Computed values

| Formula | System | Theory | Remark | Binding energy (positive if bound) relative to 2 separate atoms of interstitial H 7.3 Å into the GaAs (Fermi level at the VBM of GaAs) [eV] |
|---|---|---|---|---|
| As vacancy complexed with 2 H near the Al$_2$O$_3$/As-terminated GaAs(001) heterointerface | depth 0.7 Å in the GaAs, upper As-terminated (001) face against Al$_2$O$_3$, interface 1 | DFT-HSE06 | one site in one model; the defect moves or rebonds away from this site; includes a wider rearrangement of the stack; not checked against measurements | 3.00 |